Calculated properties

r2SCAN+rVV10 run on P6222 TaGe2(10-10) on P21/c HfO2(10-1) (remark: this method failed a lab check: work of separation) finished: work of separation = 1.89 J/m²